Computed values

rev-vdW-DF2 gives a Ge_Sn center (site 5 of 5) in Zr₄NbNi₅Sn₅ (R3m, #160) (1 in 15) a near-Fermi-level density of states (DOS, window half-width ≈ 0.4 eV) of 0.315 states/eV per atom.